Compound & Space group & Functional & Remark & Energy relative to the composition-weighted average of GeO₂ and ZrO₂ in their Pbcn forms [meV atom⁻¹] \\
\hline
Zr₃GeO₈ & P4̄3m & rigid-ion Morse (force field) & doubtful: the cell and its end members may not have kept one structure & 97.38 \\